When the band of the torsion of NH2 bonded to Ga (mixed with the Ga-N stretch of NH2 bonded to Ga; the 2nd highest in wavenumber of 4 such; one mode per cell) on GaN(0001) covered by 3/4 ML NH2 + 1/4 ML NH3 at Ga atop sites (1.0 nm² cell) is calculated with DFT (PBEsol) (remark: not checked against measurements; the slab has an unscreened polarization field), the IIR per cell (E ⊥ surface) is 0.2 km/mol. When the band of the Ir-C stretch of CH2 bonded to C and Ir (one mode per cell) at the reacting site before the step Et* + H* → C2H6 (earlier: C2H6 dissociates at a bond to H) on bare Ir(111) surface (1.0 nm² cell) is calculated with DFT (PBEsol) (remark: not checked against measurements), the IIR per cell (E ⊥ surface) is 0.3 km/mol. When the band of the wag of GeH2 bonded to two Ge (mixed with the bend of SiH bonded to Ge and two Si; one mode per cell) at the reacting site after the step Ge2H6(g) → Ge2H5* + H* (at the two atoms of one dimer (bare Si and bare Ge)) on otherwise H-covered Si(001)-2×1 (2.4 nm² cell) is calculated with r²SCAN+rVV10 (remark: not checked against measurements; the product may have lower forms), the IIR per cell (E ⊥ surface) is 32 km/mol. We ran DFT (PBEsol) on the band of the symmetric C-H stretch of CH2 bonded to two C (one mode per cell) at the reacting site after the step N-H* + Si(nPr)(OMe)3 → N-Si(nPr)(OMe)2* + MeOH on β-Si3N4(0001) surface terminated with 6.0 NH2 and 6.0 NH per nm² (1.5 nm² cell) (remark: not checked against measurements; the product may have lower forms) and found that its IIR per cell (E ⊥ surface) is 3.0 km/mol. We ran DFT (PBEsol) on the band of the Ga-O stretch of O bonded to two Ga and In (one mode per cell) at the reacting site before the step O-GaMe2* + H2O → O-GaMe(OH)* + CH4 (earlier: GaMe3 binds at O-H and loses Me as CH4) on amorphous InGaZnO4 with 6.9 OH per nm² (1.2 nm² cell) (remark: not checked against measurements; one small patch, and a learned potential made the glass; noisy force constants) and found that its IIR per cell (E ⊥ surface) is 12 km/mol. When the band of the antisymmetric Mo-O stretch of O bonded to Hf and Mo (one mode per cell) at the reacting site after the step O-MoO2Cl* + H2O → O-MoO2(OH)* + HCl (earlier: MoO2Cl2 binds at O-H and loses Cl as HCl) on (-111) facet of monoclinic HfO2 hydroxylated to 2.3 terminal and 2.3 bridging OH sites per nm² (1.3 nm² cell) is calculated with rev-vdW-DF2 (remark: not checked against measurements; the product may have lower forms), the IIR per cell (E ⊥ surface) is 3.4 km/mol. We ran r²SCAN+rVV10 on the band of the C-C stretch of CH bonded to two C and Ru (the lower in wavenumber of 2 such; one mode per cell) at the reacting site before the step O-Ru(C5H5)* + H2O + H2O → O-Ru(OH)* + CpH + H2O (earlier: RuCp2 binds at O-H and loses Cp as CpH) on low-cristobalite SiO2(101) (single-silanol coverage: 4.9 nm⁻²) (1.6 nm² cell) (remark: not checked against measurements) and found that its IIR per cell (E ⊥ surface) is 5.3 km/mol. We ran rev-vdW-DF2 on the band of the rock of CH3 bonded to Si (mixed with the rock of CH3 bonded to Ru and Si; the lower in wavenumber of 2 such; one mode per cell) at the reacting site before the step SiMe3* → SiMe2* + Me* (earlier: SiMe3(NMe2) dissociates at its bond to NMe2) on bare Ru(0001) surface (1.0 nm² cell) (remark: not checked against measurements) and found that its IIR per cell (E ⊥ surface) is 1.3 km/mol.